- amorphous ternary oxide containing indium and gallium in a mole ratio of 1 to 5, O atom (bonded to 3 Ga; 2.88 Å from the defect) at an O vacancy holding one H (charge +1; as H on metal; the missing O was bonded to 3 Ga; nearest metals Ga at 1.7 Å, Ga at 2.1 Å, Ga at 2.2 Å, Ga at 3.4 Å and Ga at 3.6 Å): r2SCAN (remark: such values missed their lab check; a learned potential made the glass; the structure isn't a minimum in HSE06) quadrupole coupling C_Q of ¹⁷O 6.97 MHz, field-gradient asymmetry η 0.08
- amorphous In-Zn oxide (In:Zn = 1:5), O atom (bonded to 4 Zn; 2.65 Å from the defect) at interstitial H (charge -1; as a hydroxyl; nearest metals Zn at 2.4 Å, Zn at 2.4 Å, Zn at 2.6 Å, Zn at 2.8 Å and In at 2.9 Å): LAK on r2SCAN geometries (remark: such values missed their lab check; a learned potential made the glass; it may ionize in a larger cell; metals trap two of the electrons, and in HSE06 such forms are almost never as stable as charge +1) quadrupole coupling C_Q of ¹⁷O -3.13 MHz